Simulation summary

Formula & Space group & Method & Heat of formation [eV atom⁻¹] \\
\hline
Sr4Rh2TiO9 & P321 & r²SCAN & -2.56 \\
La2Cu3Sn6 & Cmcm & r²SCAN & -0.45 \\
tetragonal KNaPdH$_4$ & No. 119 & r²SCAN & -0.31 \\
triclinic K$_2$Fe$_2$Br$_7$ & No. 2 & r2SCAN+U+rVV10 & -1.18 \\
orthorhombic SrZn$_2$F$_7$ & No. 65 & r²SCAN & -2.75 \\
monoclinic Cs$_2$PaPuS$_4$ & No. 10 & r2SCAN+rVV10 & -1.85 \\
La4NSe2S & P2/m & r2SCAN+rVV10 & -2.12 \\
PdPtSi2 & P21/m & r²SCAN & -0.61 \\